## CaScAu2Ga2 (P-3m1), on the lattice of SrScAu2Ga2
DFT (PBEsol) results
near-Fermi-level density of states (DOS, window half-width ≈ 0.2 eV): 0.454 states/eV per atom